Q: What does HSE06-D3(BJ)//r²SCAN+rVV10 with a CCSD(T) cluster correction give for the reaction Si-O-H* + GaMe3 → Si-O-GaMe2* + CH4 (next cycle's ligand exchange; following O-H* + SiCl4 → O-SiCl3* + HCl and then O-SiCl3* + H2O → O-SiCl2(OH)* + HCl and then O-SiCl2(OH)* + H2O → O-SiCl(OH)2* + HCl and then O-SiCl(OH)2* + H2O → O-Si(OH)3* + HCl; the grafted Si is bonded to one O of the surface) on α-cristobalite SiO2(101) with 4.9 single silanols per nm² (1.63 nm² cell) (remark: not checked against measurements)?
A: The E(pre-reaction complex) − E(surface) − E(gas-phase reactant) is -0.88 eV, the energy of the separated products relative to the separated reactants is -1.50 eV, the ΔE_rxn from separated reactants to products still adsorbed on the surface is -1.63 eV and the gaseous product desorption energy is 0.13 eV.